CaVF4 [I41md], O substituting for F (next to 1 Ca and 2 V), 1 in 16
functional: r²SCAN+rVV10
remark: doubtful
calculated widest gap near the Fermi level: 1.228 eV